With HSE, we obtain for Zn2NiO3 in P-3m1 a calculated minimum vertical gap between the valence and conduction bands of 3.02 eV, a ρ_calc of 6.88 g cm⁻³ and an E_compound − E_competing phases of 96 meV atom⁻¹. With HSE, we obtain for AlV2O4 in I-4m2 a calculated minimum vertical gap between the valence and conduction bands of 1.16 eV, a ρ_calc of 4.58 g cm⁻³ and an E_compound − E_competing phases of -40 meV atom⁻¹. With HSE, we obtain for NiTi2NbN5 in Cm a calculated minimum vertical gap between the valence and conduction bands of 1.93 eV and a ρ_calc of 5.41 g cm⁻³. Calculations on SnSiS3 in P21/m with rev-vdW-DF2 yield a calculated minimum vertical gap between the valence and conduction bands of 1.61 eV.